Calculated properties

With PBE0@PBE, we obtain for BiSbSe2Te (C2/m, no. 12) a computed band gap of 1.1 eV. As measured, BiSbSe2Te (phase not stated) has a band gap of 0.3 eV (single crystal, approximate, bulk gap of topological insulator).
Calculations on the (010) surface of LiInSe2 (Pna21) (4.3 Å film) with PBE0@PBE yield a computed band gap of 3.9 eV. Experiment gives bulk LiInSe2 (Pna21) a band gap of 2.85 eV.
With DFT (LDA), we obtain for a sheet of PbZnSe2 (R3m) (2 layers) a computed band gap of 0.8 eV.
Calculations on the (010) surface of Hf2Ti7 (Amm2, no. 38) (20.4 Å thick layer) with DFT (LDA) yield a computed band gap of 0.0 eV.